Simulation summary

low-density amorphous InGaZnO4 (5.24 g/cm³), O atom (bonded to 3 In and 1 Zn; 3.89 Å from the defect) at an O vacancy (charge +2; the missing O was bonded to 1 In, 1 Ga and 1 Zn; nearest metals In at 2.6 Å, Zn at 2.9 Å and Zn at 3.4 Å) by LAK on r2SCAN geometries (remark: such values missed their lab check; a learned potential made the glass; includes a lasting rearrangement of the glass) -> ¹⁷O C_Q 3.90 MHz